Calculated properties

## cubic CoSi(110)/cubic Ni3Ge(110) interface
r2SCAN+rVV10 results
separation work: 4.39 J m⁻²
shortest film–substrate distance: 2.22 Å
work function of CoSi minus that of Ni3Ge: 0.66 eV

## cubic HgF2(110)/orthorhombic V2MoO8(010) interface
r2SCAN+rVV10 results
separation work: 1.16 J m⁻²
shortest film–substrate distance: 1.88 Å
interface dipole potential: -0.51 eV

## tetragonal CuGaSe2(101)/cubic InAs(110) interface
r2SCAN+rVV10 results
separation work: 0.68 J m⁻²
shortest film–substrate distance: 2.29 Å
interface dipole potential: 0.21 eV

## Ag(111)–N-terminated Ta2N(−12−11) interface
r2SCAN+rVV10 results
ideal work of separation (W_sep): 2.01 J m⁻²
W_adh (upper limit 2 × metal surface energy): 2.01 J m⁻²
angle of contact: 51 °
interfacial separation: 1.74 Å